First-principles data

[harmonic transition-state theory on optB88-vdW//rev-vdW-DF2] the reaction Ru(CH2CHCHCH2)(PhEt)* → Ru(CH2CHCHCH)(PhEt)* + H* on Ru(0001) precovered with 10.1 H per nm², 1.59 nm² cell, PhEt: ethylbenzene (remark: the same calculation in rev-vdW-DF2 missed its lab check on clean surfaces' barriers; the barrier may be far too high, as the path may not begin at the reactant's lowest pose; the search may have missed a lower arrangement of the layer; may be too fast, as any rise to the separated fragments isn't counted): 200 °C forward rate constant, log10(k/s⁻¹) = 2.6, 300 °C forward rate constant, log10(k/s⁻¹) = 4.4, 400 °C forward rate constant, log10(k/s⁻¹) = 5.6, log₁₀ of the reaction probability per gas-surface collision at 300 °C, without blocking by the layer = 0.0
[harmonic transition-state theory on optB88-vdW//rev-vdW-DF2] Mo(110): cyclo[C(CH2CH3)CH2CH2CHCHCH]* → cyclo[C(CH2CH3)CH2CHCHCHCH]* + H* (remark: the same calculation in rev-vdW-DF2 missed its lab check on barriers): 200 °C forward rate constant, log10(k/s⁻¹) = 11.9, 300 °C forward rate constant, log10(k/s⁻¹) = 12.2, 400 °C forward rate constant, log10(k/s⁻¹) = 12.3, log10 of the reverse rate constant in s⁻¹ at 300 °C, per site at unit coverages = 6.5, log₁₀ of the surface reaction probability per collision from the gas phase at 300 °C = 0.0